Within r2SCAN with spin–orbit coupling, Rb2PdN2O4Cl2 in Cmce, no. 64 is found to have a spin splitting of the valence band of 0.00 meV, a valence-band spin-splitting coefficient α of 0.00 eV Å, a spin-orbit-induced spin splitting in the conduction band of 0.00 meV and a linear spin-splitting coefficient of the conduction band of 0.00 eV Å.
Within DFT (r2SCAN), InAuAgPd in F-43m, no. 216 is found to have a DOS at EF with SOC of 0.31 per eV per atom.
Within r2SCAN+rVV10, CrSr3P3 in Cmce, no. 64 is found to have a formation energy per atom of -1.09 eV per atom.
Al2GaAgLi4 in P-4m2, no. 115 was studied in DFT (r2SCAN), where its intraband plasma frequency equals 5.83 eV, its r.m.s. Fermi speed equals 9.76 ×10⁵ m/s, its figure of merit ρ0λ equals 14.6 ×10⁻¹⁶ Ω m², its lowest free-carrier plasma energy equals 5.56 eV, its Drude plasma energy (maximum over directions) equals 5.96 eV and its product of resistivity and electron mean free path along the most favourable axis equals 14.0 ×10⁻¹⁶ Ω m².